## Sc4Si3GeO14 (space group R-3m)
GW (G₀W₀@PBE) results
computed smallest direct gap: 6.222 eV
median ħω of optical transitions: 12.05 eV